DFT results

vdW-DF3-opt1 gives Ta2Nb4C3 [P3m1] a density of states within about 0.2 eV of the Fermi energy of 0.335 states/eV per atom.